At the r2SCAN+rVV10 level, C14H14O3P2S (P-1) shows a mean atomic volume of 10.2 Å³/atom.
At the r2SCAN+rVV10 level, InPuOTe2 (P4/nmm) shows a mean atomic volume of 26.1 Å³/atom.
According to DFT (r2SCAN), LiRu2B2 (P4/mbm) has a mean atomic volume of 9.6 Å³/atom.
According to DFT (r2SCAN), Cr5Rh6Sb (C2/m) has a mean atomic volume of 14.2 Å³/atom.
At the r2SCAN+U level, Fr2UF7 (C2/c) shows a mean atomic volume of 19.2 Å³/atom.
At the DFT (r2SCAN) level, TiVWMo (F-43m) shows a mean atomic volume of 15.4 Å³/atom.
According to r2SCAN+U, Na3NiRh3O8 (R-3m) has a mean atomic volume of 11.2 Å³/atom.
According to DFT (r2SCAN), Mg8InGa2 (P-1) has a mean atomic volume of 21.0 Å³/atom.
According to DFT (r2SCAN), Fe2Pt (I41/amd) has a mean atomic volume of 13.4 Å³/atom.
According to DFT (r2SCAN), La6Ni2Ru (P21/c) has a mean atomic volume of 29.7 Å³/atom.
At the r2SCAN+rVV10 level, Pu3Br3F5 (P-62m) shows a mean atomic volume of 24.3 Å³/atom.
At the r2SCAN+rVV10 level, C16H20O2P2 (P21/c) shows a mean atomic volume of 9.4 Å³/atom.
At the DFT (r2SCAN) level, CoIn5 (I4/mcm) shows a mean atomic volume of 22.1 Å³/atom.
According to DFT (r2SCAN), BaCu2In3 (P6/mmm) has a mean atomic volume of 23.1 Å³/atom.
According to DFT (r2SCAN), YMg2Ag2Sn2 (R-3m) has a mean atomic volume of 22.0 Å³/atom.
According to DFT (r2SCAN), CaNi2Pd (R-3m) has a mean atomic volume of 15.6 Å³/atom.